Simulation summary

magnesium mercury telluride MgHgTe$_{2}$ (space group P3m1); PBEsol; G$_{VRH}$ 12.14 GPa; isotropic Young's modulus in the Voigt–Reuss–Hill (VRH) scheme 32.98 GPa; stiffness matrix element C11 57.31 GPa; stiffness matrix element C12 33.49 GPa; stiffness matrix element C13 25.97 GPa
W-Pt-Cu compound W$_{6}$PtCu (space group Pm$\bar{3}$); EAM (force field); G$_{VRH}$ 122.4 GPa; isotropic Young's modulus in the Voigt–Reuss–Hill (VRH) scheme 318.8 GPa; stiffness matrix element C11 506.3 GPa; stiffness matrix element C12 149.6 GPa; stiffness matrix element C44 94.74 GPa
GaInSeTe (space group R3m); PBE+D3(BJ) (remark: doubtful); G$_{VRH}$ 16.55 GPa; isotropic Young's modulus in the Voigt–Reuss–Hill (VRH) scheme 41.16 GPa; stiffness matrix element C11 63.88 GPa; stiffness matrix element C12 18.31 GPa; stiffness matrix element C13 12.61 GPa; stiffness matrix element C33 36.27 GPa
Zr$_{2}$Ta$_{3}$C$_{3}$Si$_{2}$ (space group R3m); PET-OMAD-S (machine-learned potential); G$_{VRH}$ 62.15 GPa; isotropic Young's modulus in the Voigt–Reuss–Hill (VRH) scheme 167.5 GPa; stiffness matrix element C11 286.3 GPa; stiffness matrix element C12 114.9 GPa; stiffness matrix element C13 141.5 GPa; stiffness matrix element C33 284.0 GPa
Ti$_{2}$N (dititanium nitride) (space group P$\bar{3}$m1); SevenNet-0 (machine-learned potential) (remark: doubtful: the cell is unstable against strain in DFT); G$_{VRH}$ 66.45 GPa; isotropic Young's modulus in the Voigt–Reuss–Hill (VRH) scheme 169.7 GPa; stiffness matrix element C11 249.6 GPa; stiffness matrix element C12 70.22 GPa; stiffness matrix element C13 60.86 GPa; stiffness matrix element C33 257.5 GPa
Li2VNbO6 (space group R-3); MACE-MPA-0+D3(BJ) (machine-learned potential); G$_{VRH}$ 88.88 GPa; isotropic Young's modulus in the Voigt–Reuss–Hill (VRH) scheme 221.7 GPa; stiffness matrix element C11 272.0 GPa; stiffness matrix element C12 71.13 GPa; stiffness matrix element C13 97.51 GPa; stiffness matrix element C33 239.7 GPa
SiTeO$_{4}$ (space group Cmmm); MACE-MPA-0+D3(BJ) (machine-learned potential); G$_{VRH}$ 75.85 GPa; isotropic Young's modulus in the Voigt–Reuss–Hill (VRH) scheme 204.7 GPa; Poisson's ratio (Hill) 0.349; speed of sound (longitudinal, polycrystalline) 7.689 km s⁻¹; isotropic aggregate V$_{S}$ 3.702 km s⁻¹; Debye temperature from elastic constants 557.4 K
titanium molybdenum nitride TiMoN$_{2}$ (space group C2/m); PET-MAD-S 1.6 (machine-learned potential); G$_{VRH}$ 163.3 GPa; isotropic Young's modulus in the Voigt–Reuss–Hill (VRH) scheme 406.7 GPa